Crystal, Case, Method, Remark, Result
clean Ru(0001), "reaction C6H17N2Si* + NH3 → SiMe2(NMe2)2 + NH2* at a full inhibitor layer of bis(dimethylamino)dimethylsilane (bound by SiMe2(NMe2)2 → SiC6H17N2* + ½ H2; 1.9 per nm²), 1.57 nm² surface unit cell", optB88-vdW//r2SCAN+rVV10, r2SCAN+rVV10 missed its lab check on layers' densities and losses; the reference surface relaxed to a lower form, surface reaction barrier starting from the adsorbed state 1.17 eV; transition-state energy referenced to the reactants at infinite separation 0.70 eV; ΔE_rxn (separated reactants → adsorbed products) -0.38 eV; E(separated products) − E(separated reactants) 0.67 eV; energy required to desorb the gaseous product 1.05 eV
"Si(100)-(2×1), with one F on each dimer atom", "etch step F2(g) → F (on a further Si and a further Si) + F (on the site's neighbour Si), with the surface's Si-Si parted (the first reaction of F2 near the Si-Si dimer bond of (*O)2(*SiF)SiF; O inserted in two of its back bonds), 1.18 nm² cell", HSE06-D3(BJ)//r2SCAN+rVV10, r2SCAN+rVV10 missed its lab check on barriers; another bond may react more easily, E_act (adsorbed reactants → TS) 0.16 eV; ΔE‡ measured from the separated reactants 0.12 eV; reverse barrier 6.45 eV; ΔE‡_overall (maximum of E_j − E_i with state j after state i) 0.16 eV